First-principles data

- ZnCdMg2O4 [C2/m, no. 12], (100) plane strained biaxially by -2%: LDA (remark: doubtful: it includes the strain energy of another functional's geometry) E_strained − E_unstrained 2.095 meV/atom
- CuRhCs4C4 [P-3m1, no. 164], +4.5% equibiaxial strain in (11-20), other strain components zero: PW91 calculated band gap Eg 1.0 eV
- cobalt monosilicide [P63/mmc, no. 194], starting prototype: wurtzite: PBE calculated band gap Eg 0.0 eV
- Ni8CoFe2Mn [Pmm2, no. 25]: r2SCAN (remark: doubtful: it includes the strain energy of another functional's geometry) formation enthalpy -0.1 eV per atom
- SnAuIn3 [Cm, no. 8], (001) plane strained biaxially by +1.2%: PBEsol (remark: doubtful) E_strained − E_unstrained 2.283 meV/atom
- Re2S3Te [P3m1, no. 156]: PBE+D3(BJ) formation enthalpy -0.2 eV per atom
- BiV7O12 [Cm, no. 8]: PBE+U largest atomic spin magnetic moment 2.010 μ_B
- In4SeS3 [P-6m2]: MACE-MPA-0+D3(BJ) (machine-learned potential) volume 28 Å³ per atom
- Zn2NaKF6 [Fm-3m, no. 225], +1.5% axial strain in the [001] direction: PW91 E_strained − E_unstrained 1.193 meV/atom, σ_uniaxial (tensile > 0) 1.759 GPa
- TaGeSi [Fdd2, no. 43], +1.5% axial strain in the [100] direction: PBEsol electronic DOS in a window of about ±0.2 eV centered on the Fermi energy 0.357 states/eV per atom, E_strained − E_unstrained 3.357 meV/atom, σ_uniaxial (tensile > 0) 4.574 GPa
- Cu2AgCo [Pmm2, no. 25], +0.8% axial strain in the [001] direction: LDA calculated band gap Eg 0.0 eV
- SnGeO2 [P4/nmm], +0.8% biaxial strain in the (001) plane: rev-vdW-DF2 ε⊥ (normal to the (001) plane) -0.457 %